[r2SCAN meta-GGA] cubic AsB, point defect Cl_As, in the q = +2 charge state: Cl off-site displacement Δr = 0.11 Å